## V2TiMoS8 (Pmm2)
HSE06+D3(BJ) results
density of electronic states g(E) within roughly 0.4 eV on either side of the Fermi level: 0.164 states/eV per atom
electron spin polarization in an energy window around E_F: 14.15 %
maximum local spin moment: 0.977 Bohr magnetons